Simulation summary

HfIn5Sc4 (P4/mmm, tetragonal) / r2SCAN / volume: 22 Å³/atom
MoNi2Rh2 (C2/m) / r2SCAN / nearest neighbours (Ni–Ni): 2.54 Å / nearest neighbours (Ni–Rh): 2.58 Å / nearest neighbours (Mo–Ni): 2.59 Å / nearest neighbours (Rh–Rh): 2.60 Å
Bi2CaO9Sr3 (P-1, triclinic) / r2SCAN / bulk modulus: 111 GPa
Sr3Ca3Ru4O14 (P1) / r2SCAN / log moment slope with log volume: 0.07 / hydrostatic bulk modulus: 161 GPa
MgRh2IrO6 (R3) / r2SCAN / elastic constant (C15): -13.3 GPa
Ag2O4W (Pnnm, orthorhombic) / r2SCAN / electron density of states mass: 3.2 m_e / effective density of conduction states at 300 K: 1.5e+20 per cm³ / distance to the next conduction band: 0.00 eV / hole mass: 8.4 m_e / hole density of states mass: 7.3 m_e / effective density of valence states at 300 K: 5e+20 per cm³
BrHg2N (P6_3/mmc, hexagonal) / r2SCAN+rVV10 / hole mass (in the ab plane): 0.82 m_e / hole mass (along c): 1.4 m_e
Ga5La3O14Pt (P321, trigonal) / r2SCAN / mean Bader charge (La): 2.25 e / mean Bader charge (Pt): 1.63 e / mean Bader charge (Ga): 1.91 e / mean Bader charge (O): -1.28 e
HfPd2Au4 (C2/m) / r2SCAN / plasma frequency: 3.52 eV / rms Fermi velocity: 6.31 ×10⁵ m/s / resistivity times mean free path: 27.9 ×10⁻¹⁶ Ω m² / lowest plasma frequency: 2.62 eV / highest plasma frequency: 4.27 eV / resistivity times mean free path along best axis: 18.4 ×10⁻¹⁶ Ω m²
C9H13ClN2O2 (P-1, triclinic) / r2SCAN+rVV10 shifted to the HSE06 gap / computed onset above band gap: 0.11 eV / onset of direct absorption at 10 per μm: 2.75 eV / direct absorption at 589 nm: 0.00 per μm / efficiency of an ideal solar cell 0.5 μm thick by direct absorption: 5.9 %
B4C3Cu4Y3 (I4/mmm, tetragonal) / r2SCAN / interband ε2 (0.5 eV): 30 / interband ε2 (0.75 eV): 29 / interband ε2 (1 eV): 12 / interband ε2 (1.25 eV): 12 / interband ε2 (1.5 eV): 13 / interband ε2 (2 eV): 11
PdTe2 (Cmce, orthorhombic) / r2SCAN+rVV10 / resistivity times mean free path along worst axis: 27.2 ×10⁻¹⁶ Ω m²
FeIrVZn (F-43m, cubic) / r2SCAN / electrons per atom (filled shells, Zn 3d): 9.9 / band centre from the Fermi level (filled shells, Zn 3d): -7.43 eV
SeTe3 (P4/mmm, tetragonal) / r2SCAN+rVV10 / mean Bader charge (Te): 0.10 e / mean Bader charge (Se): -0.31 e
Sr4ZnSi3 (Pmm2) / r2SCAN / plasma frequency: 1.84 eV / rms Fermi velocity: 3.32 ×10⁵ m/s / resistivity times mean free path: 56.0 ×10⁻¹⁶ Ω m² / lowest plasma frequency: 0.41 eV / highest plasma frequency: 2.38 eV / resistivity times mean free path along best axis: 36.1 ×10⁻¹⁶ Ω m²
TiV5W2 (I4/mmm) / r2SCAN / energy of formation: 0.0 eV/atom
Br6NpSn (P-31c, trigonal) / r2SCAN+U / site moments (Np): 3.01 μB / site moments (Br): -0.03 μB
Y3AuZn3 (Imm2) / r2SCAN / electrons per atom (filled shells, Y 4d): 2.3 / band centre from the Fermi level (filled shells, Y 4d): -1.74 eV / electrons per atom (filled shells, Au 5d): 9.6 / band centre from the Fermi level (filled shells, Au 5d): -5.14 eV / electrons per atom (filled shells, Zn 3d): 9.9 / band centre from the Fermi level (filled shells, Zn 3d): -7.27 eV
Ga3Ru2Sr (Cmcm, orthorhombic) / r2SCAN / field gradient Vzz (Sr): -6.30 ×10²¹ V/m² / field gradient's asymmetry (Sr): 0.84 / quadrupole coupling size (Sr): 46.5 MHz / highest NQR line (Sr): 7.28 MHz / field gradient Vzz (Ru): -10.2 ×10²¹ V/m² / field gradient's asymmetry (Ru): 0.13
Hf4Sn3V (I4/mcm, tetragonal) / r2SCAN / volume: 21 Å³/atom
CoZn3 (P6_3/mmc, hexagonal) / r2SCAN / resistivity times mean free path along worst axis: 28.3 ×10⁻¹⁶ Ω m²
In3Nb12Pt (Pmmm, orthorhombic) / r2SCAN / states at Fermi level with spin-orbit coupling: 1.12 per eV per atom
As2CaMnNi (I-4m2, tetragonal) / r2SCAN / electrons per atom (filled shells, Mn 3d): 5.7 / band centre from the Fermi level (filled shells, Mn 3d): -3.05 eV / electrons per atom (filled shells, Ni 3d): 8.9 / band centre from the Fermi level (filled shells, Ni 3d): -1.75 eV / electrons per atom (filled shells, As 4s): 1.7 / band centre from the Fermi level (filled shells, As 4s): -11.63 eV
YFe2Si2 (I4/mmm) / r2SCAN / mean spins with what they induce (Fe): 2.51 μB
F2La2NiO3 (Cccm, orthorhombic) / r2SCAN+U / electrons per atom (filled shells, O 2p): 4.9 / band centre from the valence band top (filled shells, O 2p): -1.97 eV / electrons per atom (filled shells, F 2p): 5.6 / band centre from the valence band top (filled shells, F 2p): -4.78 eV
CaPbMnBr6 (P-31c) / r2SCAN+U+rVV10 / volume: 31 Å³/atom
Sc2Se (Cmcm, orthorhombic) / r2SCAN / net moment: 0.0 μB/atom
Au3BiGa2 (Pmmn, orthorhombic) / r2SCAN (remark: metallic, and in good metals electrons carry most of the heat) / bulk over shear modulus: 3.32 / longitudinal sound speed: 3.06 km/s / transverse sound speed: 1.42 km/s / mean sound speed: 1.60 km/s / Debye temperature: 173 K / minimum lattice thermal conductivity: 0.43 W/(m K)
CaCu2In9 (I4_1/amd, tetragonal) / r2SCAN / states at the Fermi level per eV per atom of its element (Ca 3d): 0.22 / states at the Fermi level per eV per atom of its element (Cu 3d): 0.074 / states at the Fermi level per eV per atom of its element (In 5s): 0.10 / states at the Fermi level per eV per atom of its element (In 5p): 0.26
BCsNa2O3 (Pmmn, orthorhombic) / GW (G₀W₀@r2SCAN) / computed least direct gap: 6.72 eV / quasiparticle weight at valence top: 0.79 / quasiparticle weight at conduction bottom: 0.87 / computed band gap with spin-orbit coupling: 6.64 eV / computed least direct gap with spin-orbit coupling: 6.72 eV
Bi2LaRb3S6 (C2/m, monoclinic) / r2SCAN+rVV10 / mean Bader charge (Rb): 0.80 e / mean Bader charge (La): 1.92 e / mean Bader charge (Bi): 1.38 e / mean Bader charge (S): -1.18 e
Se3Y2 (C2/m, monoclinic) / r2SCAN+rVV10 / bulk over shear modulus: 1.51 / longitudinal sound speed: 4.25 km/s / transverse sound speed: 2.52 km/s / mean sound speed: 2.79 km/s / Debye temperature: 272 K / minimum lattice thermal conductivity: 0.55 W/(m K)